Simulation summary

HSE06 predicts that a (110) slab of AlFeMnNb (F-43m) (thickness t = 4.2 Å) has a net spin moment of 1.2 μ_B/atom.